Calculated properties

Calculations on MgFeSi2O6 (C2/c) with r2SCAN+U yield a mean Fe spin magnetic moment including the spin polarization it induces of 4 Bohr magnetons.

Calculations on HfCrCo (Imma) with r2SCAN meta-GGA (remark: With all its spins parallel, the crystal lies 117 meV per spin above this order in r2SCAN, which is far less than in the model. So its spins don't follow the model, and none of these values can be relied on) yield a mean Cr spin magnetic moment including the spin polarization it induces of 2.61 Bohr magnetons.

Calculations on CrLiNa2Br6 (R3, rhombohedral) with r2SCAN+U+rVV10 yield a mean Cr spin magnetic moment including the spin polarization it induces of 3 Bohr magnetons.

Calculations on silicon hexaboride (SiB6) (R-3m, rhombohedral) with r2SCAN meta-GGA yield a mean Si spin magnetic moment including the spin polarization it induces of 0.55 Bohr magnetons.